Formula, Case, Theory, Remark, Result
gaseous SiMe3Br⁺, "doublet, cation of: bromotrimethylsilane", ωB97X-D3(BJ), -, highest Hirshfeld spin population on one methyl ligand 0.59; net Hirshfeld spin population at the Br site 0.21
gaseous SnMe3I⁻, "doublet, anion of: iodotrimethyltin", ωB97X-D3(BJ), -, highest Hirshfeld spin population on one methyl ligand 0.16; net Hirshfeld spin population at the I site 0.23
gaseous GeMe3(O2CH)⁺, "doublet, cation of: (formato)trimethylgermane", ωB97X-D3(BJ), -, highest Hirshfeld spin population on one methyl ligand 0.75; Hirshfeld spin population on the formato ligand 0.03
gaseous SiMe2(OH), name: hydroxodimethylsilicon, ωB97X-D3(BJ), -, highest Hirshfeld spin population on one methyl ligand 0.10; Hirshfeld spin density on the hydroxide ligand 0.09
gaseous AuMe2(PMe3), name: dimethyl(trimethylphosphine)gold, ωB97X-D3(BJ), -, highest Hirshfeld spin population on one methyl ligand 0.44; Hirshfeld ρ_spin(PMe3) 0.07
gaseous AlMe2(OiPr)⁺, "doublet, cation of: isopropoxodimethylaluminium (DMAI)", ωB97X-D3(BJ), -, highest Hirshfeld spin population on one methyl ligand 0.68; net spin on the OCH(CH₃)₂ ligand by Hirshfeld partitioning 0.06
gaseous GeMe3(vinyl)⁺, "doublet, cation of: trimethyl(vinyl)germane", ωB97X-D3(BJ), -, highest Hirshfeld spin population on one methyl ligand 0.15; Hirshfeld-integrated spin density ρs on the ethenyl group 0.76
gaseous AlMe3(OH2)⁻, "doublet, anion of: aquatrimethylaluminium", ωB97X-D3(BJ), more diffuse functions might bind the anion more, highest Hirshfeld spin population on one methyl ligand 0.06; Hirshfeld spin population on the aqua ligand 0.44